First-principles data

compound, symmetry, case, theory, remark, result
GaSb (F-43m) with a substitutional carbon concentration of 1.1×10²¹ cm⁻³ (6.25% of the antimony sublattice), -, "periodic array of neutral dopants, at the undoped r2SCAN+rVV10 lattice, no spin-orbit coupling", TASK on r2SCAN geometries, not checked against measurements, number of valence-band holes per acceptor 1
"InGaZnO₄ (amorphous, quench rate = 3 K/ps)", -, "Ga atom (bonded to 4 O at 1.80 to 1.92 Å), defect-free, quenched sample 6", LAK on r2SCAN geometries, such values missed their lab check; a learned potential made the glass, C_Q(⁷¹Ga) -23.0 MHz
aqueous species Ce(C₄H₅O₆)(H₂O)₆³⁺, -, "dodecahedral, singlet, ligand bound by 1 alcohol O and 1 carboxyl O, protonated at alcohol O and carboxyl O ×2; ligand, in any protonation state: L-tartrate", B3LYP-D4/C-PCM with no outer waters, -, O–H bond length of the H with the most positive partial charge 0.972 Å; ZPE 651.3 kJ mol⁻¹; ligancy of Ce 8
reaction Si2H6* → 2 SiH3* on Si-terminated tetragonal WSi2(112) precovered with 9.6 CO per nm², -, 1.24 nm² cell, rev-vdW-DF2, "the layer has a lower arrangement that the search missed; the saddle has no imaginary mode on a rigid slab; the surface itself rearranges; counts from the reactant's rearranged layer; the top may be too high, as its layer is in a higher form than the reactant's; the search may have missed a lower arrangement of the layer; may include a further rebuilding of the surface; the layer is metastable; DFT didn't follow the whole path", breaking Si–Si bond length in the transition state 3.23 Å; net QTAIM charge on the adsorbate in the transition state 0.16 e; zero-point energy correction to the forward activation energy 0.03 eV
hafnium dioxide (HfO₂), "Pca2₁, #29", "Ta_Hf-Sr_Hf associate, charge -2, spin 1/2, about C1 symmetry, nucleus: Sr with 8 O at 2.27 to 3.05 Å, part of the defect, 3.7 Å from the atom with the most spin", HSE06, the electron may be partly the host's own; the isotropic part lacks core polarization, a_iso(⁸⁷Sr) -0.09 MHz; ⁸⁷Sr anisotropic hyperfine coupling b (A∥ = a + 2b) -0.09 MHz
a shorted capacitor of polar (Pca21) HfO2 (111) between Ru(0001) electrodes, -, "6 cation planes thick, hcp Ru strained to fit the film, abrupt single-domain model, polarization counted from cubic fluorite, with 1/2 N added for each outermost cation at its top interface, at the top electrode", TASK on r2SCAN+rVV10 geometries, the same calculation in r2SCAN+rVV10 missed its lab check; includes any change in the interface's bonding, switching-induced shift of the electron injection barrier (P away from minus toward the electrode) -0.01 eV
amorphous oxide with a metal composition of In:Ga:Zn = 2:1:3, -, "Zn atom (neighbours O at 1.98, 2.00, 2.08 and 2.14 Å; H at 1.87 Å; nearest metal In at 2.92 Å; 1.86 Å from the defect) at interstitial H (charge -1; as H on metal; nearest metals Zn at 1.9 Å, In at 1.9 Å, Zn at 2.1 Å, Zn at 2.2 Å and In at 3.4 Å)", HSE06 on r2SCAN geometries, such values missed their lab check; a learned potential made the glass; usually not the lowest form at this charge; includes a lasting rearrangement of the glass, C_Q(⁶⁷Zn) -16.3 MHz; quadrupolar asymmetry 0.53
glassy GeSe, -, "reaction Ge-Ge + CH3OH → Ge-OCH3 + H-Ge of one molecule with one Ge-Ge bond, at one 2.55 Å bond picked for a low transition state, with the attacked Ge bonded to 1 Se and 3 Ge, and the leaving Ge to 3 Se and 1 Ge at angles of 110°, 110° and 127° to the bond", PBE0-D3(BJ) on r2SCAN+rVV10 geometries, the same calculation in r2SCAN+rVV10 missed its lab check on reaction energies; a learned potential made the glass; other bonds change too, "reaction energy ΔE referenced to the isolated molecule and the bare glass, negative if favorable 0.87 eV"
tantalum mononitride (TaN), "P-6m2, #187", "vacancy-mediated manganese diffusion, on N's site, paired with a vacancy of N", r²SCAN, not checked against measurements; activation energies built on it missed their lab check, "Em in the (001) plane 4.22 eV; highest saddle-point energy for solute jumps, relative to the most stable solute–vacancy pair 2.87 eV"
CHF3 adsorbed on α-cristobalite SiO2(101) with 4.9 F per nm², -, "coverage 0.61 per nm², intact", r2SCAN+rVV10, -, surface deformation energy 0.01 eV; E_def(adsorbate) 0.00 eV; ΔE_int of the deformed adsorbate and slab -0.29 eV; non-local dispersion part of the adsorption energy -0.15 eV; zero-point energy change upon adsorption (ΔZPE) 0.02 eV; highest harmonic ν̃ of the adsorbate 3120 1/cm
beta-trisilicon tetranitride, -, "Ti_Si-C_Si associate, net spin 0 μB at charge -2 and 1 μB at charge -3, in a metastable form at charge -2", DD-r2SCAN, it has rearranged away from the named sites, "generalized coordinate change ΔQ, charge states -2/-3 1.14 amu^½ Å; largest atomic displacement between the -2 and -3 charge states 0.11 Å"
4H-carborundum, -, "S_C-P_Si associate, 4H polytype, charge +1, Cs symmetry, local vibrational mode: the highest of 3, mostly of atoms other than the defect's P, in a phonon gap", RPBE at r2SCAN's lattice, "its lab check passed, but had no case like this", harmonic frequency 684 1/cm